NiInSn (#46) by DFT (PBEsol) (remark: doubtful: the cell and its end members may not have kept one structure) -> mixing energy relative to NiIn2 and NiSn2 in the I4/mcm structure -22.31 meV/atom